Computed values

monoclinic LaBr₂Cl (#6), Ca on the La site (next to 7 Br and 2 Cl), dopant: Ca, 25%; r²SCAN+D3(BJ)-ATM; net spin magnetization integrated over the cell: 1 Bohr magnetons; largest local magnetic moment (spin contribution): 0.312 Bohr magnetons
orthorhombic HfZr₃O₈ (#38), Ta on the Zr site (site 1 of 2), 1 in every 6 substituted; DFT (PBE); net spin magnetization integrated over the cell: 0.969 Bohr magnetons
hexagonal InGaSe₂ (#186), P on the Se site (next to 3 Ga), 6.25% P-doped, under -1.5% (0001) epitaxial strain; HSE06+D3(BJ) (remark: doubtful); net spin magnetization integrated over the cell: 0.500 Bohr magnetons; largest local magnetic moment (spin contribution): 0.116 Bohr magnetons
trigonal Cd₂SSe (#156), As on the Se site, 1 in every 9 substituted; DFT (PBEsol) (remark: doubtful); net spin magnetization integrated over the cell: 0.500 Bohr magnetons; largest local magnetic moment (spin contribution): 0.103 Bohr magnetons
W2Mo2S5Se3 (P3m1), neutral W vacancy (site 1 of 2), 36-atom cell; DFT (PBE) (remark: doubtful); net spin magnetization integrated over the cell: 0.000 Bohr magnetons
Zn2SSe (P-4m2), Bi substituting for Se, under -0.8% of biaxial strain in the (001) plane, 1 in 8; DFT (PBEsol) (remark: doubtful: the moment doesn't fit the electron count, so bands are partly filled on this k-mesh); net spin magnetization integrated over the cell: 0.554 Bohr magnetons; largest local magnetic moment (spin contribution): 0.141 Bohr magnetons
BiInSe₃, neutral In vacancy in a sheet, 20-atom supercell; PBE+D3(BJ) (remark: doubtful); net spin magnetization integrated over the cell: 1.011 Bohr magnetons
trigonal Mg₆S₅Se (#156), As on the Se site, 1 in every 4 substituted; HSEsol (remark: doubtful); net spin magnetization integrated over the cell: 1 Bohr magnetons; largest local magnetic moment (spin contribution): 0.352 Bohr magnetons